DFT results

DFT (PBEsol) predicts that the (100) surface plane of tetragonal Fe₃Mn (No. 139) (6.9 Å slab) (remark: doubtful) has a net magnetic moment of 1.44 μB/atom.
HISS predicts that monoclinic SnZrHfS₂Te₃Se (No. 8) (remark: doubtful: it includes the strain energy of another functional's geometry) has an energy of mixing from HfZr2S2Te3Se and HfSn2S2Te3Se in the P1 structure of -17.15 meV/atom.